DFT results

When the (311) facet of L12 Rh3Nb (thickness t = 3.5 Å) is calculated with hybrid DFT (HSE06), the work function is 4.25 eV.
We ran hybrid DFT (HSE06) on a film with its surfaces parallel to the (100) planes of Sn3PdBa (thickness t ≈ 10 Å) and found that its work function is 3.83 eV.
When the (11-20) surface of MgHf2C [R-3m] (4.9 Å film) is calculated with TM, the work function is 3.44 eV.
We ran DFT (PBEsol) on a film with its surfaces parallel to the (10-10) planes of Mn3Zr3Ge2Si (~11 Å thick, indexed on the ordered crystal's axes, outermost Ge replaced by Sn) and found that its work function is 3.93 eV.
When the (100) facet of tetragonal ordered Ga0.2Al0.8Sb [I-4m2] (thickness t = 6.5 Å) is calculated with DFT (PBEsol) (remark: doubtful), the work function is 4.86 eV.
When the (110) facet of CsCl-type RuV (thickness t = 16.8 Å) is calculated with BLYP, the work function is 4.28 eV.
We ran DFT (r2SCAN) on the (10-11) surface of GaSb [R-3m] (11.1 Å film) and found that its work function is 4.61 eV. In experiments on GaSb (cubic, F-43m), the work function is 4.76 eV (300 K).
We ran DFT (r2SCAN) on the (11-20) facet of hexagonal In2SrN2 [P63/mmc] (thickness t = 5.2 Å) and found that its work function is 3.33 eV.